| Crystal | Space group | Case | Method | Result |
|---|---|---|---|---|
| H2 I4 K1 Rb1 | I422 | uniaxial strain ε = +1.5% along [100] | SevenNet-l3i5+D3(BJ) (machine-learned potential) | energy relative to the unstrained structure 0.304 meV atom⁻¹; σ_uniaxial (tensile > 0) 0.186 GPa |
| Al5 As4 In1 P2 | P3m1 | - | PBEsol | mean atomic volume 22.9 Å3/atom |